DFT results

SevenNet-0 (machine-learned potential) predicts that BeWO4 (beryllium tungstate) (F-43m, No. 216) has a G_H of 25.28 GPa, a polycrystalline Young's modulus (Hill) of 68.34 GPa, a ν_H of 0.352, a speed of sound (longitudinal, polycrystalline) of 5.674 km/s, a S-wave velocity of the polycrystalline material of 2.714 km/s and an elastic-constant Debye temperature T_D of 330.9 K.

PET-OMAD-S (machine-learned potential) gives NiAs-type PtSn (P63/mmc, No. 194) a G_H of 46.28 GPa, a polycrystalline Young's modulus (Hill) of 124.5 GPa, a second-order elastic constant C11 of 173.3 GPa, a second-order elastic constant C12 of 117.6 GPa, a second-order elastic constant C13 of 89.19 GPa and a second-order elastic constant C33 of 276.1 GPa.